HSE06 with spin-orbit coupling where it matters, at 300 K gives In3SbSe6 in C2/m an n-type DOS effective mass m_d* at the HSE06 level of 0.64 m_0.
HSE06 with spin-orbit coupling where it matters, at 300 K predicts that LaMgO6SrTa in P21 (carriers: electrons) has an n-type DOS effective mass m_d* at the HSE06 level of 2.11 m_0.
HSE06 with spin-orbit coupling where it matters, at 300 K gives Ag2BeSiTe4 in I-4 an n-type DOS effective mass m_d* at the HSE06 level of 0.58 m_0.
HSE06 with spin-orbit coupling where it matters, at 300 K predicts that AgAl3As2Te2 in P-4m2 (carriers: electrons) has an n-type DOS effective mass m_d* at the HSE06 level of 0.75 m_0.
HSE06 with spin-orbit coupling where it matters, at 300 K predicts that Au2BaGeSe4 in C2221 (carriers: electrons) has an n-type DOS effective mass m_d* at the HSE06 level of 0.50 m_0.
HSE06 with spin-orbit coupling where it matters, at 300 K gives ullmannite-type IrSbSe in P213 an n-type DOS effective mass m_d* at the HSE06 level of 4.01 m_0.
HSE06 with spin-orbit coupling where it matters, at 300 K gives As4Ga4SZn in R3m an n-type DOS effective mass m_d* at the HSE06 level of 0.08 m_0.
HSE06 with spin-orbit coupling where it matters, at 300 K predicts that chalcopyrite AgAlTe2 has an n-type DOS effective mass m_d* at the HSE06 level of 0.15 m_0.